HSE gives HoTaO4 (C2/c) an E$_{f}$ of -3.40 eV/atom. r²SCAN+rVV10 predicts that Li8HgCd3S8 (Cmm2) has an E$_{f}$ of -1.13 eV/atom.